Computed values

| Crystal | Space group | System | Method | Ionization potential [eV] |
|---|---|---|---|---|
| calcium nickel oxide (Ca2Ni3O8) | C2/m | (31-1) surface, no spin | r2SCAN+rVV10 | 5.9 |
| Bi2(SeO3)3 | Pnma | (011) surface | r²SCAN | 6.8 |
| sodium beryllium oxide (Na6BeO4) | P63mc | (10-10) surface | r2SCAN+rVV10 | 2.6 |
| calcium ferrite-type CaAl2O4 | Pnma | (100) surface | r²SCAN | 3.4 |
| double perovskite MoMnBa2O6 | - | (110) surface | r2SCAN+U | 4.7 |
| Cu3Mo2O10H2 | P-1 | (12-1) surface | r2SCAN+U | 7.4 |
| CaHf4N6 | C2/m | (100) surface | r²SCAN | 1.9 |
| barium zinc arsenide (Ba2ZnAs2) | Ibam | (010) surface | r2SCAN+rVV10 | 2.8 |
| Li2MgSnS4 | Pmn21 | (010) surface | r²SCAN | 6.4 |
| mercury(II) molybdate | C2/c | (111) surface | r²SCAN | 7.7 |
| MgCaSrTeO6 | Pc | (010) surface | r²SCAN | 6.3 |
| silver bismuth sulfide | Pnma | (001) surface | r2SCAN+rVV10 | 5.9 |